{"formula": "ThHfCo2H6", "sg": "R-3m, #166", "xc": "DFT (r2SCAN)", "mean imaginary part of the interband dielectric function from 800 to 2500 nm": 10}
{"formula": "Y4B3C4", "sg": "P-1", "xc": "DFT (r2SCAN)", "mean imaginary part of the interband dielectric function from 800 to 2500 nm": 7.7}